Calculated properties

1. Ba2In2O5 in P4/mmm: DFT-PBEsol (remark: doubtful: the gap is so narrow that the bands may be inverted) electron band mass 0.17 m₀
2. CsRbAu2O4 in Amm2: DFT-PBEsol electron band mass 1.67 m₀
3. trigonal Zn₂Al₂Se₃Te₂ in P3̄m1: SCAN electron band mass 0.32 m₀
4. orthorhombic HfSi₃C₄ in Amm2: GFN1-xTB (tight binding) electron band mass 0.63 m₀